compound; case; functional; remark; shortest distance from the molecule's Ti to the surface's Co [Å]; shortest distance from the molecule's N to the surface's Co [Å]; elongation of the molecule's most stretched Ti-N bond on adsorption [%]; net Bader charge of the adsorbed molecule [e]
bare Co(0001); tetrakis(dimethylamido)titanium adsorbed, 0.84 nm² cell; r²SCAN+rVV10; crowded by its periodic images; 2.73; 2.09; 5; -0.21